Calculated properties

formula & case & method & remark & result \\
\hline
SiO2 (amorphous, Si-CH3 coverage 4.1 nm⁻²) & Cl atom (in ClF, which has no bond to the surface; bonded to F) of reacted ClF3 (split into ClF (with no bond to the surface), CH3F (with CH3 from the slab, with no bond to the surface) and F (on Si)), coverage 0.69 per nm² & r²SCAN on r²SCAN+rVV10 geometries & one small patch, and a learned potential made the glass; other products may be lower & ground-state Bader charge of Cl 0.40 e \\
Ir(111) with one fcc-bound O atom per four top-layer Ir atoms (2×2 periodicity) & Cl atom (in a molecule with no bond to the surface; bonded to 2 F) of intact adsorbed ClF3, coverage 0.98 per nm² & r²SCAN on r²SCAN+rVV10 geometries & partly dissociated, with a bond stretched by over 18%; at best metastable, as a reacted form is lower; a charge-transfer final state, so the main line may lie higher & atoms-in-molecules (AIM) charge on Cl with the core vacancy present and its charge counted 0.92 e; Bader electrons gained by the adsorbate upon core-hole creation (overestimates the charge transfer) 1.11 \\
a-Al2O3 (7.2 F/nm²) & Cl atom (bonded to Hf; one of 4 alike) of intact adsorbed HfCl4, coverage 0.90 per nm² & r²SCAN on r²SCAN+rVV10 geometries & one small patch, and a learned potential made the glass; the surface is metastable, as it has a lower form; at best metastable, as a reacted form is lower & ground-state Bader charge of Cl -0.61 e; atoms-in-molecules (AIM) charge on Cl with the core vacancy present and its charge counted 0.09 e; Bader electrons gained by the adsorbate upon core-hole creation (overestimates the charge transfer) 0.12; highest minus lowest initial-state Cl 2p3/2 core-level shift (CLS) among like atoms 0.45 eV \\
clean Si(100)-p(2×2) with buckled dimers & Cl atom (bonded to Si of the surface) of reacted ClF3 (split into Cl (on Si) and 3 × F (on Si)), coverage 0.85 per nm² & r²SCAN on r²SCAN+rVV10 geometries & other products may be lower & ground-state Bader charge of Cl -0.74 e; atoms-in-molecules (AIM) charge on Cl with the core vacancy present and its charge counted -0.01 e; Bader electrons gained by the adsorbate upon core-hole creation (overestimates the charge transfer) 0.25 \\
Ru(0001) with a quarter monolayer of atomic oxygen adsorbed at hcp hollows in a (2×2) arrangement & Cl atom (in Cl3Hf; bonded to Hf) of the adsorbed product of the step HfCl4 → HfCl3* + Cl*, coverage 0.99 per nm² & r²SCAN on r²SCAN+rVV10 geometries & the product may have lower forms & ground-state Bader charge of Cl -0.61 e; atoms-in-molecules (AIM) charge on Cl with the core vacancy present and its charge counted 0.04 e; Bader electrons gained by the adsorbate upon core-hole creation (overestimates the charge transfer) 0.70 \\
bare amorphous InGaZnO4 & Cl atom (bonded to Al, and to Zn of the surface) of intact adsorbed AlCl3, coverage 0.86 per nm² & r²SCAN on r²SCAN+rVV10 geometries & one small patch, and a learned potential made the glass & ground-state Bader charge of Cl -0.70 e; atoms-in-molecules (AIM) charge on Cl with the core vacancy present and its charge counted 0.02 e; Bader electrons gained by the adsorbate upon core-hole creation (overestimates the charge transfer) 0.24 \\